Calculated properties

Y2W3O12 (space group Pba2) by r2SCAN0 -> net magnetic moment μ 0.00 μB per atom
SrTa<sub>2</sub>Si<sub>4</sub>O<sub>14</sub> (space group No. 7) by HSEsol -> net magnetic moment μ 0.00 μB per atom
In3Se4 (space group R-3m) by r2SCAN+rVV10 -> net magnetic moment μ 0.00 μB per atom
MnGeN2 (space group I-42d) by r²SCAN -> net magnetic moment μ 0.00 μB per atom
CoAl<sub>4</sub> (space group No. 65) by r²SCAN -> net magnetic moment μ 0.00 μB per atom
GaVO4 (space group P3121) by r²SCAN -> net magnetic moment μ 0.00 μB per atom
ordered GeSe<sub>0.5</sub>S<sub>0.5</sub> (space group No. 160) by rev-vdW-DF2 -> net magnetic moment μ 0.00 μB per atom
AlSi3C3 (space group P63/mcm) by r²SCAN -> net magnetic moment μ 0.00 μB per atom
V4Tc3Ni (space group Im-3m) by r²SCAN -> net magnetic moment μ 0.28 μB per atom
BiCuO<sub>2</sub> (space group No. 166) by r2SCAN+U -> net magnetic moment μ 0.00 μB per atom
Bi2SbTe3 (space group P-3m1) by r²SCAN -> net magnetic moment μ 0.00 μB per atom
LaMn<sub>3</sub> (space group No. 6) by r²SCAN -> net magnetic moment μ 0.11 μB per atom
Na<sub>3</sub>AlAs<sub>2</sub> (space group No. 72) by r²SCAN -> net magnetic moment μ 0.00 μB per atom
Re<sub>3</sub>CoOs (space group No. 40) by r²SCAN -> net magnetic moment μ 0.00 μB per atom
Ca<sub>2</sub>Hg<sub>11</sub>Pb<sub>5</sub> (space group No. 189) by r²SCAN -> net magnetic moment μ 0.00 μB per atom
Tl<sub>2</sub>SbTe (space group No. 123) by r²SCAN -> net magnetic moment μ 0.00 μB per atom
LaCuSi2 (space group Cmcm) by r²SCAN -> net magnetic moment μ 0.00 μB per atom
CsFe<sub>2</sub>As<sub>2</sub> (space group No. 139) by r²SCAN -> net magnetic moment μ 0.00 μB per atom
Mg<sub>4</sub>CuAg<sub>3</sub>Sb<sub>4</sub> (space group No. 119) by r²SCAN -> net magnetic moment μ 0.00 μB per atom
infinite-layer LaNiO<sub>2</sub> by r²SCAN -> net magnetic moment μ 0.00 μB per atom
Mg<sub>11</sub>CdO<sub>12</sub> (space group No. 123) by HSE -> net magnetic moment μ 0.00 μB per atom
HfZrOs2 (space group Amm2) by r²SCAN -> net magnetic moment μ 0.00 μB per atom
ordered Mg<sub>0.75</sub>Zn<sub>0.25</sub>Au (space group No. 123) by r²SCAN -> net magnetic moment μ 0.00 μB per atom
MgSr4BaSiTe4 (space group P4/nmm) by r²SCAN -> net magnetic moment μ 0.00 μB per atom
ThAu<sub>2</sub>Sn (space group No. 194) by r²SCAN -> net magnetic moment μ 0.00 μB per atom
ScIr3B (space group P63/mmc) by r²SCAN -> net magnetic moment μ 0.00 μB per atom
Mn2Co (space group P-3m1) by r²SCAN -> net magnetic moment μ 0.00 μB per atom
Y<sub>9</sub>Sn<sub>4</sub>Se<sub>10</sub> (space group No. 65) by r²SCAN -> net magnetic moment μ 0.00 μB per atom
Cs<sub>2</sub>NaP<sub>3</sub>O<sub>9</sub> (space group No. 146) by r²SCAN -> net magnetic moment μ 0.00 μB per atom
Li<sub>2</sub>CuO<sub>3</sub> (space group No. 12) by r2SCAN+U (remark: the magnetic order is undecided) -> net magnetic moment μ 0.17 μB per atom
NaFeS<sub>2</sub> (space group No. 122) by r²SCAN -> net magnetic moment μ 0.00 μB per atom
Ag<sub>2</sub>CdGeTe<sub>4</sub> (space group No. 7) by r²SCAN -> net magnetic moment μ 0.00 μB per atom